Computed values

Within MACE-MPA-0+D3(BJ) (machine-learned potential), ZnBe3STe3 (space group R3m, rhombohedral) is found to have a formation energy of -0.44 eV per atom.
The (110) surface of CoFe3 (space group P4/mmm) (7.9 Å film) was studied in PBE, where its calculated band gap equals 0.00 eV.
Within r2SCAN, a Pt_Pd center in PdTh (space group Pnma, orthorhombic) (site fraction 1/16) is found to have a substitution energy of -1.06 eV.
pyrite FeSe2 was studied in revPBE (remark: doubtful), where its density of states within about 0.4 eV of the Fermi level equals 0.157 states/eV per atom.
AlGa2InSb4 (space group Cm, monoclinic) was studied in LDA, where its formation energy equals -0.13 eV per atom.
GeBiSbTe4 (space group R3m, rhombohedral) was studied in LDA, where its formation energy equals -0.12 eV per atom.
Within PBEsol, the (100) surface of PdSe2 (space group Pa-3) (12.6 Å film) is found to have a density of states within about 0.2 eV of the Fermi level of 0.458 states/eV per atom.
A Bi_Sn center in SnPbI4 (space group R-3m, rhombohedral) (site fraction 1/4) was studied in PBEsol+D3 (remark: doubtful: the moment doesn't fit the electron count, so bands are partly filled on this k-mesh), where its net spin moment of the cell equals 0.554 μB and its largest spin moment on one atom equals 0.322 μB.